First-principles data

When Nb3HfO8 (C222) is calculated with PBEsol, the ΔE_f is -2.8 eV atom⁻¹. We ran SCAN on orthorhombic HgSSnTe (Pmm2) (remark: doubtful: it includes the strain energy of another functional's geometry) and found that its ΔE_f is -0.1 eV atom⁻¹. When orthorhombic Hg₃SeTe₂ (C222) is calculated with LDA (remark: doubtful: it includes the strain energy of another functional's geometry), the ΔE_f is -0.2 eV atom⁻¹. We ran WC on LaZn2AlAs (P4/nmm) and found that its ΔE_f is -0.5 eV atom⁻¹. When rhombohedral GeSb₂Te₄ (GST-124) (R3m) is calculated with rev-vdW-DF2, the ΔE_f is -0.1 eV atom⁻¹. As measured, GeSb2Te4 (layered tetradymite-like, R-3m) has a formation enthalpy of -79.14 kJ/mol (298 K, silver-saturated, extrapolated from 455-505 K, EMF of galvanic cells). We ran LAK on monoclinic PdPtS₂Te₂ (P2/m) (remark: doubtful: it includes the strain energy of another functional's geometry) and found that its ΔE_f is -0.3 eV atom⁻¹. We ran PBE on WTiS3Se (P3m1) (remark: doubtful: it includes the strain energy of another functional's geometry) and found that its ΔE_f is -0.8 eV atom⁻¹. When TeO2Se (P4/mmm) is calculated with PBE, the ΔE_f is -0.1 eV atom⁻¹. We ran r²SCAN on Pb3CdTe4 (Imma) and found that its ΔE_f is -0.5 eV atom⁻¹. We ran r²SCAN on monoclinic ordered Ta₀.₇₅Nb₀.₂₅C (C2/m) and found that its ΔE_f is -0.7 eV atom⁻¹. We ran PET-OMat-S+D3(BJ) (machine-learned potential) on Ga2SbAs (P3m1) (P3m1 order with 12% unlike pairs) and found that its ΔE_f is -0.2 eV atom⁻¹. We ran PBE on orthorhombic ordered Hf₀.₇₅Zr₀.₂₅N (Imm2) (remark: doubtful: it includes the strain energy of another functional's geometry) and found that its ΔE_f is -1.9 eV atom⁻¹.